Calculations on near-interface V_Al, Si3N4 on the polar faces of Al0.25Ga0.75N (Al0.25Ga0.75N (000-1) N-face against Si3N4, interface 2, 1.4 Å into Al0.25Ga0.75N, site bonded to 4 N) with HSE06 hybrid DFT (remark: one site in one model; shallow levels aren't counted; includes a wider rearrangement of the stack) yield an energetically favoured charge state with EF at the top of the Al0.25Ga0.75N valence band of 3 e and a q(EF = E_CBM), Al0.25Ga0.75N of -3 e.
Calculations on N substituting for O near the SiO2/Al0.25Ga0.75N interfaces on both polar faces (Al0.25Ga0.75N(0001) metal face/a-SiO2 interface 1, 1.1 Å into the SiO2, mixed site with 1 Al and 1 Si bonds) with HSE06 hybrid DFT (remark: one site in one model; shallow levels aren't counted) yield an energetically favoured charge state with EF at the top of the Al0.25Ga0.75N valence band of 2 e and a q(EF = E_CBM), Al0.25Ga0.75N of -1 e.